Calculations on an H atom (neighbours Ga at 1.57 Å (which has 3 O); nearest O at 2.66 and 2.68 Å) at an O vacancy holding one H (charge -1; as H on metal; the missing O was bonded to 2 In, 1 Ga and 1 Zn; nearest metals In at 1.9 Å, Ga at 1.9 Å, Zn at 2.0 Å, In at 2.7 Å and Ga at 3.6 Å) in a-InGaZnO4 (cooling rate 270 K/ps) with LAK on r2SCAN geometries (remark: such values missed their lab check, which had only other elements; a learned potential made the glass; it may ionize in a larger cell; metals trap two of the electrons, and in HSE06 such forms are almost never as stable as charge +1) yield a quadrupole coupling C_Q of ²H of 0.075 MHz and a field-gradient asymmetry η of 0.06.